1. ZnBeTe2 (zinc beryllium telluride) [Pna21, no. 33], (210) slab: r²SCAN surface formation energy 0.33 J/m2
2. ordered InAs0.75P0.25 [Pmm2, no. 25]: HSE calculated minimum direct band gap 0.64 eV, calculated band gap including spin-orbit coupling 0.54 eV
3. InSnF5 (indium tin fluoride) [P2/c, no. 13]: r²SCAN rigidity modulus 19 GPa, tensile modulus 46 GPa
4. Mn-Ga compound Mn2Ga3 [P4/m, no. 83], (121) slab: RPBE RPBE adsorption energy of H -0.08 eV, RPBE-calculated adsorption energy E_ads for OH -0.13 eV, difference in adsorption energy (H minus OH) calculated with the RPBE functional 0.04 eV
5. Hf5W3O19 (hafnium tungsten oxide) [P-1, no. 2]: r²SCAN ρ 8.94 g/cc, formation energy with respect to competing phases 33 meV/atom, cohesive energy Ec 7.17 eV/atom
6. Mg9P20PtSi10 [I-4, no. 82]: r²SCAN ρ 2.66 g/cc, formation energy with respect to competing phases 42 meV/atom, cohesive energy Ec 3.88 eV/atom
7. F24Ge6MoNbTi [P-1, no. 2]: r²SCAN+U+rVV10 cell volume per atom 14.5 Å³/atom
8. perovskite BaZrS3 [Pnma]: r²SCAN+rVV10 ρ 4.33 g/cc, formation energy with respect to competing phases -33 meV/atom, cohesive energy Ec 5.63 eV/atom
9. RbTaO3 [Pm-3m]: the study of doping limits (r²SCAN, against HSE06's band edges) p-type pinning energy relative to the VBM 1.08 eV, n-type Fermi-level pinning position below the conduction band edge -1.01 eV
10. Ba7Ca8CuO32 [P1, no. 1]: PBE0 ρ 4.31 g/cc, formation energy with respect to competing phases 89 meV/atom
11. Hf13Ge2N12 [R-3m]: r²SCAN bulk modulus K 241 GPa
12. Mn-Pt compound Mn11Pt29 [R-3m, no. 166], (0001) slab: r²SCAN surface formation energy 1.06 J/m2
13. triclinic perovskite BiNiO3: r²SCAN+U magnetization M 0.00 μB/atom
14. SrLaCuS3 (strontium lanthanum copper sulfide) [Pnma, no. 62]: r²SCAN formation energy -1.97 eV/atom
15. CaN16O24UZr22 [Pm, no. 6]: r²SCANh formation energy -2.89 eV/atom
16. Ca3CdSSe3 [Pm-3m, no. 221]: r²SCAN cell volume per atom 24.7 Å³/atom
17. Ba3O9RaSr [P4/nmm, no. 129], (001) slab: HSE06, with the vacuum from r²SCAN ionisation energy (IE) of the most stable crystal face calculated with HSE06 5.11 eV
18. Bi2O3 [Fd-3m]: r²SCAN ρ 8.54 g/cc, formation energy with respect to competing phases 36 meV/atom, cohesive energy Ec 3.86 eV/atom; vs observed: Bi2O3 (P21/c): cohesive energy = 3.61 eV per atom (heats of formation); Bi2O3 (α (bismite), P21/c): density = 9.371 g/cm³ (298 K, X-ray density)
19. Ni-Zn compound NiZn3 [Pm-3m, no. 221], (221) slab, treated as non-magnetic: r²SCAN surface formation energy 1.30 J/m2
20. In-Bi compound In5Bi2 [C2/m, no. 12]: r²SCAN+rVV10 magnetization M 0.00 μB/atom
21. Rb2ThO3 (rubidium thorium oxide) [Immm, no. 71]: r²SCAN+rVV10 cell volume per atom 19.6 Å³/atom
22. Ir5Si4 (iridium silicide) [P-3m1, no. 164]: r²SCAN cell volume per atom 15.1 Å³/atom
23. zinc-blende CdTe: r²SCAN+rVV10 Eb (hydrogenic donor) 11.8 meV, donor Bohr radius 58.5 Å, total (electronic + ionic) dielectric constant ε0 for screening of a point charge 10.4
24. Al5C4N5Si4 [P3m1, no. 156]: HSE calculated bandgap energy 1.36 eV